Calculated properties

formula, system, functional, remark, "zero-point correction to ΔEr, non-interacting reactants to non-interacting products [eV]"
"fluorinated (010)-oriented beta-phase Ga2O3, fluorine areal density 11.6×10¹⁴ cm⁻²", "ligand transfer F* + BBr3 → Br* + BFBr2, which hands Br to a top Ga atom (originally bonded to 3 F and 2 O), periodic surface cell, 1.37 nm² in area", r2SCAN+rVV10, "the ligand ends on another atom; the surface is metastable, as it has a lower form", 0.02